Simulation summary

When ordered SrTe0.75S0.25 (P2/c, #13) is calculated with r2SCAN+rVV10, the mean Bader charge on strontium atoms is 1.49 e, the mean Bader charge on tellurium atoms is -1.47 e and the mean Bader charge on sulfur atoms is -1.56 e. When α-CuAgPO4 is calculated with r2SCAN meta-GGA, the mean Bader charge on silver atoms is 0.73 e, the mean Bader charge on copper atoms is 1.27 e, the mean Bader charge on phosphorus atoms is 3.86 e and the mean Bader charge on oxygen atoms is -1.46 e.